Computed values

At the MACE-MPA-0 (machine-learned potential) level, D022 VAl3 in I4/mmm (-1.6% uniaxial strain along [110]) shows a cell volume per atom of 14.0 Å^3/atom. According to MACE-MPA-0 (machine-learned potential), L12 Ni$_3$Ge in Pm$\bar{3}$m, cubic (+0.8% uniaxial strain along [111]) has a cell volume per atom of 11.5 Å^3/atom.